Task: estimate the optB88-vdW//rev-vdW-DF2 result for Rh(CH2CHCH2)3(a) → Rh(CH2CHCH2)2(a) + CH2CHCH2(a) on Rh(111) precovered with 5.7 × 10¹⁴ NH/cm² (periodic surface cell of 1.57 square nanometres) (remark: the same calculation in rev-vdW-DF2 missed its lab check on clean surfaces' barriers; any barrier to entering the layer is left out; no saddle, and the path may rise further).
Answer: apparent barrier along the proposed path, referenced to the gas-phase reactant -0.01 eV

Task: estimate the ωB97X-D3(BJ) result for gaseous IrMe3 (name: trimethyliridium).
Answer: Hirshfeld charge on Ir 0.20 e and Hirshfeld group charge of each methyl ligand -0.07 e

Q: What does HSE06 + Boltzmann transport with a constant mean free path give for B1 scandium monosulphide (cell and coordinates from the r²SCAN meta-GGA) (remark: the same calculation in r2SCAN missed its lab check)?
A: The Hall carrier concentration nH at 295 K (from the magnitude of the mean RH) is 3.49 ×10²² cm⁻³ and the Hall mobility μH at 295 K per nanometer of mean free path is 2.08 cm²/Vs.

Q: What does harmonic transition-state theory on RPBE//rev-vdW-DF2 give for the splitting of Co(PF3)2* into Co(PF3)* and PF3* on the CoSi2(111) surface with silicon as the outermost layer?
A: The log10(k1/s⁻¹), forward step, T = 200 °C is 4.8, the log10(k1/s⁻¹), forward step, T = 300 °C is 6.2, the log10(k1/s⁻¹), forward step, T = 400 °C is 7.2 and the log10(k_rev/s⁻¹) at 300 °C, per site at unit coverages is -1.4.